Calculations on BaC2Fe2 [#139] ((001) biaxial strain, ε∥ = +3%, ε⊥ = 0) with SOGGA yield an average DOS within approximately ±0.2 eV of the Fermi level of 0.528 states/eV per atom, a strain energy Es of 29.43 meV per atom and a mean biaxial stress (tension positive) of 11.26 GPa.
With AM05, we obtain for AlCa2Rh3 [#166] an average DOS within approximately ±0.2 eV of the Fermi level of 0.518 states/eV per atom.
With LDA (VWN), we obtain for Al4CoPt3 [#146] (at p = 6 GPa) an average DOS within approximately ±0.2 eV of the Fermi level of 0.584 states/eV per atom.
Calculations on Ag2Ca4CoCuN2 [#139] (at the lattice parameters of Sr4CoCuAg2N2) with BEEF-vdW yield an average DOS within approximately ±0.2 eV of the Fermi level of 0.495 states/eV per atom, a DOS spin polarization near EF of -25.02 % and a largest local magnetic moment (spin contribution) of 1.487 μ_B.
With r2SCAN meta-GGA, we obtain for Al2As3Ga3N2 [#160] (at the lattice parameters of Ga3Al2N2P3) an average DOS within approximately ±0.2 eV of the Fermi level of 0.080 states/eV per atom.
Calculations on 1T-vanadium(IV) selenide [#164] (biaxially strained by +0.8% in the (0001) plane) with r²SCAN+D3(BJ)+SOC yield an average DOS within approximately ±0.2 eV of the Fermi level of 0.532 states/eV per atom, a largest local magnetic moment (spin contribution) of 1.340 μ_B and a magnitude of the largest atomic orbital magnetic moment of 0.026 μ_B.
With DFT (PBEsol), we obtain for InScZn2 [#123] an average DOS within approximately ±0.2 eV of the Fermi level of 0.608 states/eV per atom, a mean carrier speed at the Fermi energy of 5.720 10⁵ m/s, a Hill-averaged shear modulus GH of 45.88 GPa, a polycrystalline Young's modulus (Hill) of 115.9 GPa, a second-order elastic constant C11 of 128.1 GPa and a second-order elastic constant C12 of 58.19 GPa.
With r2SCAN meta-GGA, we obtain for MnIn [P6/mmm] (+2% uniaxial strain along [11-20], other dimensions held) an average DOS within approximately ±0.2 eV of the Fermi level of 0.481 states/eV per atom, a DOS spin polarization near EF of -37.78 %, a largest local magnetic moment (spin contribution) of 3.943 μ_B, a strain energy Es of 3.339 meV per atom and a uniaxial stress (tension positive) of 2.434 GPa.
With DFT (PBEsol), we obtain for Ga2PtRhTi2 [#187] (biaxially strained by +1.6% in the (0001) plane) an average DOS within approximately ±0.2 eV of the Fermi level of 0.503 states/eV per atom, a strain energy Es of 7.740 meV per atom and a mean biaxial stress (tension positive) of 5.417 GPa.
Calculations on F6HgLiNa [#149] with AM05 yield an average DOS within approximately ±0.2 eV of the Fermi level of 1.111 states/eV per atom.
With rev-vdW-DF2, we obtain for CsN2 [#139] (at the lattice parameters of CsO2) an average DOS within approximately ±0.2 eV of the Fermi level of 0.593 states/eV per atom and a mean carrier speed at the Fermi energy of 4.112 10⁵ m/s.
With rev-vdW-DF2, we obtain for AgO2Pd [#47] (biaxially strained by -2% in the (001) plane) an average DOS within approximately ±0.2 eV of the Fermi level of 0.487 states/eV per atom, a mean carrier speed at the Fermi energy of 3.082 10⁵ m/s, a strain energy Es of 5.005 meV per atom and a mean biaxial stress (tension positive) of -2.704 GPa.
Calculations on RhW4 [#139] with HSE06 hybrid DFT yield an average DOS within approximately ±0.2 eV of the Fermi level of 1.118 states/eV per atom.
With AM05, we obtain for AlGaNbTi [#47] (biaxially strained by -2% in the (100) plane) an average DOS within approximately ±0.2 eV of the Fermi level of 0.559 states/eV per atom and a mean carrier speed at the Fermi energy of 4.809 10⁵ m/s.
Calculations on Ta2HfSi6 [C222] with r2SCAN meta-GGA yield an average DOS within approximately ±0.2 eV of the Fermi level of 0.199 states/eV per atom.
Calculations on Al3Ti4 [#191] ([1-100], [0001] shear strain component = +3%) with DFT-LDA yield an average DOS within approximately ±0.2 eV of the Fermi level of 0.612 states/eV per atom, a strain energy Es of 4.090 meV per atom and a shearing stress (τ) of 2.812 GPa.
Calculations on HfSeTe [#156] with r²SCAN+D3(BJ)-ATM+SOC yield an average DOS within approximately ±0.2 eV of the Fermi level of 0.193 states/eV per atom.
With r2SCAN meta-GGA, we obtain for Au6CdPd [#139] (at p = 2 GPa) (remark: doubtful) an average DOS within approximately ±0.2 eV of the Fermi level of 0.287 states/eV per atom.
Calculations on hexagonal WC [P-6m2] (+3% biaxial strain in the (11-20) plane) with LDA (VWN) yield an average DOS within approximately ±0.2 eV of the Fermi level of 0.145 states/eV per atom.
With rSCAN, we obtain for C2TaV [#59] an average DOS within approximately ±0.2 eV of the Fermi level of 0.450 states/eV per atom.
With r²SCAN+rVV10, we obtain for NbNiTe [#156] (at the lattice parameters of NiSbTe) an average DOS within approximately ±0.2 eV of the Fermi level of 0.498 states/eV per atom, a mean carrier speed at the Fermi energy of 1.767 10⁵ m/s, a DOS spin polarization near EF of 84.73 % and a largest local magnetic moment (spin contribution) of 0.641 μ_B.
With r²SCAN+rVV10, we obtain for GaPd4Sc2Zn [#123] an average DOS within approximately ±0.2 eV of the Fermi level of 0.510 states/eV per atom.
Calculations on AlInMg [#74] with r2SCAN meta-GGA (remark: doubtful) yield an average DOS within approximately ±0.2 eV of the Fermi level of 0.373 states/eV per atom.
With MS-B86bl, we obtain for CaCuGaLa [#216] an average DOS within approximately ±0.2 eV of the Fermi level of 0.665 states/eV per atom and a mean carrier speed at the Fermi energy of 4.509 10⁵ m/s.
Calculations on AlGa4 [#12] with r2SCAN meta-GGA yield an average DOS within approximately ±0.2 eV of the Fermi level of 0.369 states/eV per atom.
Calculations on Zr4N [Cmmm] with DFT (PBEsol) yield an average DOS within approximately ±0.2 eV of the Fermi level of 0.724 states/eV per atom.
Calculations on Au4Hf [#87] with r²SCAN+SOC yield an average DOS within approximately ±0.2 eV of the Fermi level of 0.251 states/eV per atom.
Calculations on TiPd2Cu [I4/mmm] with rev-vdW-DF2 yield an average DOS within approximately ±0.2 eV of the Fermi level of 0.497 states/eV per atom and a mean carrier speed at the Fermi energy of 3.986 10⁵ m/s.
Calculations on GeNbPd [#186] with r2SCAN meta-GGA yield an average DOS within approximately ±0.2 eV of the Fermi level of 0.625 states/eV per atom, a direction-averaged ωp of 2.763 eV, an intraband plasma frequency ωp (E ∥ ab) of 2.345 eV, a c-axis Drude plasma frequency of 3.451 eV, a ρ × λ (directional average) of 19.12 10⁻¹⁶ Ω m² and a resistivity–mean free path product in the basal plane of 25.62 10⁻¹⁶ Ω m².
With HSE06 hybrid DFT, we obtain for L12 Fe3Ga [#221] an average DOS within approximately ±0.2 eV of the Fermi level of 0.516 states/eV per atom, a DOS spin polarization near EF of -50.73 % and a largest local magnetic moment (spin contribution) of 2.926 μ_B. Experiment gives Fe3Ga (Fm-3m) an ordered moment of 1.5 μB (for Fe, 298 K, site A).
Calculations on Nb3Mo3Al2 [R32] (on the lattice of W3Mo3Al2) with mBEEF yield an average DOS within approximately ±0.2 eV of the Fermi level of 0.828 states/eV per atom.
Calculations on C5Si2TiV2 [#156] (at the lattice parameters of TiNb2Si2C5) with r2SCAN meta-GGA yield an average DOS within approximately ±0.2 eV of the Fermi level of 0.487 states/eV per atom.